crystal & space group & case & theory & result \\
\hline
AlInYN3 & Imm2, #44 & at 16 GPa & HSE06@PBE & calculated minimum vertical band gap 2.928 eV \\
Mo4WAs4P & Cm, #8 & +2.4% (001) biaxial strain, out-of-plane dimension fixed & DFT-PBEsol & mean NN distance 2.517 Å; shortest P nearest-neighbour distance 2.463 Å; longest center-to-vertex distance in the P coordination polyhedron 2.523 Å \\